{"compound": "orthorhombic In(SeO3)Cl", "space_group": "Pbca, no. 61", "method": "r2SCAN+rVV10", "hole effective mass along a [m_0]": 3.6, "effective mass of holes in the c direction [m_0]": 6.1}
{"compound": "Sc5SiS5", "space_group": "C2/m", "method": "r²SCAN", "imaginary part of the dielectric constant due to interband transitions at 3 eV": 7.0, "imaginary part of the dielectric constant due to interband transitions at 5 eV": 6.6}
{"compound": "rhombohedral Ni3AuSi6", "space_group": "R-3m, no. 166", "method": "r²SCAN", "electronic density of states at the Fermi level N(EF) [per eV per atom]": 0.15}
{"compound": "KTaS4", "space_group": "C2/c", "method": "r2SCAN+rVV10", "binding energy per atom relative to free atoms (SOC included) [eV atom⁻¹]": 4.56}
{"compound": "Hf4Zn3In", "space_group": "Pmmm", "method": "r²SCAN", "imaginary part of the dielectric constant due to interband transitions at 3 eV": 13, "imaginary part of the dielectric constant due to interband transitions at 5 eV": 8.2}
{"compound": "orthorhombic KTaWO6", "space_group": "Ima2, no. 46", "method": "r²SCAN", "atomic volume [Å3/atom]": 15.7}
{"compound": "Ba6IrAu3", "space_group": "P21/c", "method": "r²SCAN", "mean Ba Bader volume [Å^3]": 35.1, "mean Ir Bader volume [Å^3]": 42.1, "mean Au Bader volume [Å^3]": 48.2}
{"compound": "monoclinic KCuPO4·H2O", "space_group": "P2_1/c, no. 14", "method": "r2SCAN+U", "calculated minimum direct band gap [eV]": 2.38}
{"compound": "triclinic K2U3Te4O18", "space_group": "P-1, no. 2", "method": "r²SCAN", "U–O nearest-neighbor distance [Å]": 1.82, "Te–O nearest-neighbor distance [Å]": 1.85, "K–O nearest-neighbor distance [Å]": 2.70}
{"compound": "orthorhombic Mg(IO3)Cl", "space_group": "Cmce, no. 64", "method": "r2SCAN+rVV10", "calculated lowest direct energy gap with spin–orbit effects [eV]": 3.55}
{"compound": "orthorhombic ScNi2Ge", "space_group": "Cmcm, no. 63", "method": "r²SCAN", "Sc 3d PDOS at EF (states/eV/Sc atom)": 0.41, "Ni 3d PDOS at EF (states/eV/Ni atom)": 0.39, "Ge 4s PDOS at EF (states/eV/Ge atom)": 0.019, "Ge 4p PDOS at EF (states/eV/Ge atom)": 0.32}
{"compound": "tetragonal ErTiSi", "space_group": "P4/nmm, no. 129", "method": "r²SCAN", "Er site magnetic moment without 4f moments [Bohr magnetons]": -0.13, "Ti site magnetic moment without 4f moments [Bohr magnetons]": 0.67}